First-principles data

transition state of the gas-phase reaction Hf(MeCp)2(CH3)2 + cyclo[NHSiH2NHSiH2] → Hf(NHSiH2NHSiH2CH3)(MeCp)2(CH3), singlet path; second reactant: a molecular model of a silazane ring of two Si; surface modeled: silicon nitride / ωB97X-D3(BJ) / Hf-C distance (breaking bond): 2.56 Å / Hf-C Mayer bond order (breaking bond): 0.67 / Si-N distance (breaking bond): 1.81 Å / Si-N Mayer bond order (breaking bond): 0.83 / Hf-N distance (forming bond): 2.35 Å / Hf-N Mayer bond order (forming bond): 0.43